{"formula": "YNiCu2", "sg": "Cmcm, no. 63", "xc": "r2SCAN meta-GGA", "ε″ (interband, 3 eV)": 12, "ε″ (interband, 5 eV)": 6.4}
{"formula": "HfS3", "sg": "P21/m", "xc": "r2SCAN+rVV10", "conduction-band effective mass [m0]": 0.66}
{"formula": "SrAgIn11", "sg": "C2/m", "xc": "r2SCAN meta-GGA", "formation energy from the elements [eV per atom]": -0.12}
{"formula": "La3Ni3Bi", "sg": "P6_3/m, no. 176", "xc": "r2SCAN meta-GGA", "theoretical band gap with SOC [eV]": 0.00}